Computed values

harmonic transition-state theory on RPBE//rev-vdW-DF2 run on surface dissociation step SiHF2* + * → SiHF* + F* on Co/Si-terminated CoSi2(110) finished: log10(k1/s⁻¹), forward step, T = 200 °C = 5.4, log10(k1/s⁻¹), forward step, T = 300 °C = 6.8, log10(k1/s⁻¹), forward step, T = 400 °C = 7.8, log10 of the reverse rate coefficient in s⁻¹ per surface site at 300 °C, for unit coverages of the reacting species = 9.8
harmonic transition-state theory on RPBE//rev-vdW-DF2 run on surface step Al(CH3)Cl2* → AlCl2* + CH3* on Al-terminated ZrAl3(110) with the D0₂₃ structure finished: log10(k1/s⁻¹), forward step, T = 200 °C = 8.6, log10(k1/s⁻¹), forward step, T = 300 °C = 9.3, log10(k1/s⁻¹), forward step, T = 400 °C = 9.7, log10 of the reverse rate coefficient in s⁻¹ per surface site at 300 °C, for unit coverages of the reacting species = 10.6, reactive sticking coefficient at 300 °C (log10) = 0.0